Computed values

## ZrPtSe₂Te₂ (P3m1, #156), phosphorus dopant on a selenium site (next to 3 Zr), site fraction 1/8
LDA results
remark: doubtful: it includes the strain energy of another functional's geometry
substitution energy: 1.03 eV

## Ir2Pt (P-3m1), (0001) surface, 13.4 Å film
HSE results
workfunction: 5.72 eV

## Ta₄WC₂N₃ (Cm, #8), neutral missing tantalum atom (next to 3 C and 3 N), 30-atom supercell, elemental reference states
GGA-PBEsol results
defect formation enthalpy ΔHf: 4.71 eV

## NaAg₂Tl₃S₆ (C2/m, #12)
GGA-PBEsol results
bulk modulus: 58 GPa

## La₆AlSb₂ (P6̄2m, #189)
PET-OMAD-S (machine-learned potential) results
E_f: -0.68 eV per atom

## ordered Sn₀.₁₈₇₅Ge₀.₁₈₇₅Si₀.₆₂₅ (Cm, #8), gallium dopant on a germanium site (site 1 of 3), site fraction 1/6
r²SCAN results
cell parameter a: 15.02 angstrom
lattice constant b: 3.969 angstrom
lattice constant c: 13.92 angstrom
average bond length at the dopant site (4 nearest neighbors): 2.487 angstrom
atomic volume change ΔΩ/Ω0: -0.079 %

## RbScTl2I6 (R3), neutral I vacancy (site 2 of 2), 30-atom cell, from the pure elements
r²SCAN results
defect formation enthalpy ΔHf: 2.72 eV

## Li2ZnSi (P63/mmc), (0001) surface, 12.2 Å film
r²SCAN results
mean nearest-neighbour (NN) spacing: 2.557 angstrom
film thickness measured between the outermost atomic centers: 10.80 angstrom
minimum atomic pair distance r_min: 2.417 angstrom